Simulation summary

DFT (r2SCAN) gives Hf2Si (P6_3/mmc, No. 194) a colour CIELAB (L*) of 78, a colour CIELAB (a*) of 0.00, a colour CIELAB (b*) of 1 and a colour CIELAB (C*) of 1.
DFT (r2SCAN) predicts that ZrW2B4 (Immm, No. 71) has a colour CIELAB (L*) of 80, a colour CIELAB (a*) of -3, a colour CIELAB (b*) of 3 and a colour CIELAB (C*) of 5.
DFT (r2SCAN) gives Ni3Sn-type La3Al (P6_3/mmc, No. 194) a colour CIELAB (L*) of 85, a colour CIELAB (a*) of 0.00, a colour CIELAB (b*) of 2 and a colour CIELAB (C*) of 2.
r2SCAN+rVV10 gives Tl5Te3 (I4/mcm, No. 140) a colour CIELAB (L*) of 77, a colour CIELAB (a*) of -2, a colour CIELAB (b*) of -3 and a colour CIELAB (C*) of 4.
DFT (r2SCAN) predicts that La3Pt2Ga4 (C2/m, No. 12) has a colour CIELAB (L*) of 78, a colour CIELAB (a*) of 0.00, a colour CIELAB (b*) of 5 and a colour CIELAB (C*) of 5.
r2SCAN+rVV10 predicts that TeSe (Fm-3m, No. 225) has a colour CIELAB (L*) of 99, a colour CIELAB (a*) of 0.00, a colour CIELAB (b*) of 0.00 and a colour CIELAB (C*) of 0.00.
DFT (r2SCAN) gives L10 CoNi a colour CIELAB (L*) of 84, a colour CIELAB (a*) of -1, a colour CIELAB (b*) of -1 and a colour CIELAB (C*) of 1.
DFT (r2SCAN) predicts that Cu2PtSi (Imm2, No. 44) has a colour CIELAB (L*) of 80, a colour CIELAB (a*) of 1, a colour CIELAB (b*) of 7 and a colour CIELAB (C*) of 7.